First-principles data

Calculations on NiAgPd2Al2 (P3m1) with MACE-MPA-0 (machine-learned potential) yield a V/N of 14.5 A^3/atom. Calculations on NaLaZr$_2$O$_6$ (C2/c) with r2SCAN meta-GGA yield a V/N of 17.0 A^3/atom.